Calculated properties

Compound & Space group & System & Functional & Remark & Result \\
\hline
gaseous VCl3(OSiMe3) & - & name: trichloro(trimethylsiloxo)vanadium & binary-encounter-Bethe (BEB) theory on G0W0 levels//ωB97X-D3(BJ) & not checked against measurements & peak total electron-impact ionization cross section 27.6 Å²; electron energy at the peak of the ionization cross section 73 eV \\
Zn on Hf's site near the interface of amorphous HfO2 on amorphous InGa3Zn2O8 & - & 2.5 Å into the amorphous HfO2 from interface 2, at a site bonded to 6 O & HSE06 hybrid DFT & one site in one model; this method missed its lab check & isotropic O-17 hyperfine coupling of the atom with the most spin (charge state +3) -56.3 MHz \\
a-ZrO2 on a-Al2O3 & - & Al atom (bonded to 5 O at 1.76 to 2.22 Å; 2.4 Å from the defect's centre; 4.2 Å into the amorphous Al2O3 from the interface) at an O vacancy (charge +2; 3.0 Å into the amorphous Al2O3 from the interface) in a stack & HSE06 ΔSCF & atoms' shifts narrowly missed their lab check; one small model of the interface; includes a wider rearrangement of the stack; the frozen core made Al's shifts 12% off in test molecules & core-level Al 2p binding-energy shift (relative to the same atom without the defect) 0.89 eV \\
(0001)-oriented wurtzite AlN between shorted (111)-oriented platinum electrodes & - & 8 cation planes thick, fcc Pt strained to fit the film, abrupt single-domain model, with 1 N removed and 1 O added for each outermost cation at its top interface & RPBE on r2SCAN+rVV10 geometries & not checked against measurements; an electrode reconstructed & difference between the polarities in the two interfaces' mean electron barrier (polarized up minus down) -0.96 eV; energy difference between the polarities (polarized up minus down) 1.57 J/m² \\
CoSi2 (cobalt disilicide) & Fm-3m, cubic & cleavage fracture on a (111) plane decorated with O_Si substitutional defects, fluorite-type structure, 2.05 O per nm² or 1 per 4 primitive cells of the plane, neutral cell, cut between atomic planes 1.53 Å apart, with Si outermost on both sides & r2SCAN+rVV10 on r2SCAN geometries & not checked against measurements; r2SCAN probably overstates the clean faces' magnetism & change in the rigid work of separation per O atom (from the pure crystal's) -1.63 eV; peak traction (in rigid separation, estimated at r2SCAN's peak opening) 26.6 GPa; relative change in the peak traction (from the pure crystal's, estimated at r2SCAN's peak opening) -16.4 % \\
AlCl3 adsorbed on θ-CuAl2(101) (Al/Cu-terminated) & - & - & rev-vdW-DF2 & this method missed its lab check & adsorption energy (negative if bound) -1.56 eV; formation energy (against Al(s), HCl(g) and H2(g)) -4.56 eV \\
rutile titanium dioxide & P4_2/mnm, tetragonal & tantalum dopant on a titanium site (TaTi), net spin 0 μB at charge +1 and 1 μB at charge 0 & DD-r2SCAN + one-dimensional multiphonon theory with HSE06 coupling & depends on the cell's size; other routes probably dominate; such values missed their lab check badly, and real capture can be far faster & direct multiphonon capture cross-section at 300 K (electron capture at charge +1) 6.4e-15 cm² \\
a-SiO2 on a-InGaZnO4 & - & added N atom (bonded to 2 O at 1.22 to 1.26 Å with an angle of 112°; 2.1 Å into the amorphous InGaZnO4 from the interface) at an O vacancy with added N (charge +5; 2.1 Å into the amorphous InGaZnO4 from the interface) in a stack & HSE06 hybrid DFT & one small model of the interface; includes a wider rearrangement of the stack; an unsure alignment; atoms move off their sites; the passivant doesn't stay bonded at the defect & intrinsic-atomic-orbital (IAO) charge of N (ground state) 0.35 e \\
fourth transition state for breaking the Si-N bond of Si(NHSiH3)3-NH2 by NH3 in water, with Si(NHSiH3)3-NH2 as a cluster model of silicon nitride & - & 3 further explicit waters, etchant at 1 mol/L, associative path; at this point: Si-N breaks & ωB97M-V/SMD//B3LYP-D4 & - & Si-N Wiberg bond order (bond to the leaving group) 0.12; intrinsic atomic orbital charge on the central Si 1.70 e; intrinsic atomic orbital charge on the leaving N -0.83 e \\
surface formed when 1.6 O atoms per nm² are added to clean Ge(100) with p(2×2) dimer buckling & - & recoil ejection of GeO from the surface, kick along the outward normal to the group GeO as a whole with ligands that it shared with its neighbours, which has 3 Ge-Ge, 1 Ge-O and 1 O-Ge bonds to the surface and whose Ge lies 0.82 Å below the highest atom, 1.28 nm² cell at 0 K & HSE06 on r2SCAN geometries & the same calculation in r2SCAN missed its lab check on differences between elements' cohesive energies & frozen-atom removal energy (to take neutral GeO far away with every atom frozen) 5.62 eV \\
gas-phase protolysis Al(CH3CH(CH3)O)(CH3)Cl + HCl → Al(CH3CH(CH3)O)Cl2 + CH4 & - & - & transition-state theory with Eckart tunneling on ωB97M-V//ωB97X-D3(BJ) & this method missed its lab check on rates & log10 of the rate constant in cm³ molecule⁻¹ s⁻¹ (100 °C, high-pressure limit) -16.3; log10 of the rate constant in cm³ molecule⁻¹ s⁻¹ (200 °C, high-pressure limit) -15.7; log10 of the rate constant in cm³ molecule⁻¹ s⁻¹ (300 °C, high-pressure limit) -15.3; log10 of the rate constant in cm³ molecule⁻¹ s⁻¹ (400 °C, high-pressure limit) -14.9 \\
reaction Ru(cymene)(chd)* → Ru(cyclo[C(CH(CH3)2)CHCHC(CH2)CHCH])(chd)* + H* on Ru(0001) precovered with 5.7 CO per nm² & - & 1.59 nm² cell, chd: 1,3-cyclohexadiene, cymene: p-cymene & rev-vdW-DF2 & - & C-H distance in the transition state (breaking bond) 1.44 Å; magnitude of the transition state's imaginary frequency (rigid slab) 841 cm-1; net Bader charge on the adsorbate in the transition state 0.18 e; zero-point correction to the forward barrier -0.14 eV \\